Computed values

## reaction Rh(CH2CHCHCH2)(Cp)* → Rh(cyclo[CCHCHCHCH])(CH2CHCHCH2)* + H* on Rh(100)
optB88-vdW//rev-vdW-DF2 results
remark: the same calculation in rev-vdW-DF2 missed its lab check; it probably has a faster way to split
TS energy vs. gas-phase reactant: -3.31 eV

## reaction Mo(CH2CHCH2)Cp(CO)2* → Mo(cyclo[CCHCHCHCH])(CH2CHCH2)(CO)2* + H* on Mo(110) precovered with 9.1 NH per nm², 1.75 nm² cell
RPBE//rev-vdW-DF2 results
remark: the layer has a lower arrangement that the search missed; the barrier may be too high, as the path starts above the reactants' lowest state; the layer rearranges into a higher form than its reference, and a lower one may exist
TS energy vs. gas-phase reactant: 3.41 eV
ETS(covered) − ETS(clean), both relative to the gas phase: 4.46 eV

## reaction N2H4* → 2 NH2* on Ru(10-15) precovered with 1.2 dmpd per nm², 1.69 nm² cell, dmpd: 2,4-dimethylpentadienyl
rev-vdW-DF2 results
remark: this method missed its lab check on clean surfaces' barriers; any barrier to entering the layer is left out
TS energy vs. gas-phase reactant: -1.25 eV

## the reaction N2H4* → 2 NH2* on Ir(211) precovered with 1.6 (MeCp) per nm², 1.82 nm² cell
optB88-vdW//rev-vdW-DF2 results
remark: the same calculation in rev-vdW-DF2 missed its lab check on clean surfaces' barriers; any barrier to entering the layer is left out
TS energy vs. gas-phase reactant: -1.44 eV